## orthorhombic Au₂GeTe₃ (#36), at the lattice parameters of Au₂SiTe₃
rVV10 results
remark: without LO-TO splitting
ω_max(Γ): 223 cm^-1

## rhombohedral PdRuF₆ (#148)
SevenNet-0 (machine-learned potential) results
remark: without LO-TO splitting
ω_max(Γ): 500 cm^-1

## rhombohedral Mg₂HgZn₂O₅ (#160), P = 6 GPa
r2SCAN results
remark: without LO-TO splitting
ω_max(Γ): 653 cm^-1

## orthorhombic WCoPt (#44), uniaxially strained by +1% along [010]
r2SCAN results
remark: without LO-TO splitting
ω_max(Γ): 232 cm^-1

## cubic NiCo₃ (#221), at the lattice parameters of MoCo₃
r2SCAN results
remark: without LO-TO splitting
ω_max(Γ): 233 cm^-1

## rhombohedral W₂NiAl₃ (#166), -4.5% axial strain along [0001] at fixed cross-section
PBEsol results
remark: without LO-TO splitting
ω_max(Γ): 615 cm^-1

## tetragonal Sr₂ScTaO₆ (#87)
MACE-MPA-0 (machine-learned potential) results
remark: without LO-TO splitting
ω_max(Γ): 793 cm^-1

## tetragonal VGeO₄ (#82), -3% axial strain along [001] at fixed cross-section
PET-OMat-S (machine-learned potential) results
remark: without LO-TO splitting
ω_max(Γ): 872 cm^-1

## chalcopyrite ZnSnP2 (I-42d), +0.8% biaxial strain in the (100) plane
PBEsol results
remark: without LO-TO splitting
ω_max(Γ): 346 cm^-1

## Mn₂AlB₂ MAB phase, biaxially strained by +1% in the (001) plane
r2SCAN results
remark: without LO-TO splitting
ω_max(Γ): 894 cm^-1

## cubic MnCoPtAl (#216)
r2SCAN results
remark: without LO-TO splitting
ω_max(Γ): 304 cm^-1

## Zr2Ir (I4/mcm)
HSE06 results
remark: without LO-TO splitting
ω_max(Γ): 206 cm^-1

## Mg2Zn2S3Te (P3m1)
r2SCAN results
remark: without LO-TO splitting
ω_max(Γ): 402 cm^-1

## LaRu2SiAs (I4mm)
PET-MAD-S 1.6 (machine-learned potential) results
remark: without LO-TO splitting
ω_max(Γ): 328 cm^-1

## trigonal Cs₂KBr₃ (#164)
r2SCAN results
remark: without LO-TO splitting
ω_max(Γ): 126 cm^-1

## L12 Fe₃Pt (#221), biaxially strained by +1.5% in the (111) plane
MEAM (force field) results
remark: without LO-TO splitting
ω_max(Γ): 225 cm^-1